Simulation summary

When Ag3AsSe3 in No. 161 (-1% (0001) biaxial strain) is calculated with PBE+D3(BJ), the computed E_gap is 0.73 eV.

In the lab, TlBiS2 (R-3m) at ambient pressure shows a = 4.1, c = 21.9 Å (x-ray diffraction). We ran DFT-r2SCAN on TlBiS2 in No. 166 (external pressure of 2 GPa) and found that its a-axis length is 4.073 Å, its lattice parameter c is 21.91 Å, its ρ_calc is 7.557 g/cc, its ⟨dNN⟩ is 2.905 Å, its shortest Tl–neighbor distance in the first coordination shell is 3.142 Å and its first-shell Tl bond distance (max.) is 3.142 Å.

When Hf4S3Se3Te2 in No. 6 is calculated with PBE+D3(BJ), the electronic density of states near the Fermi level (within about 0.4 eV) is 0.166 states/eV per atom.

When W4S3Se5 in No. 156 (+3% biaxial strain in (0001), no Poisson relaxation) is calculated with PBE+D3(BJ), the ⟨dNN⟩ is 2.494 Å, the shortest W–neighbor distance in the first coordination shell is 2.439 Å and the first-shell W bond distance (max.) is 2.553 Å.